1. strontium titanate [#99]: DFT-PBE (remark: doubtful) hole mass (harmonic mean over directions) 1.211 m_e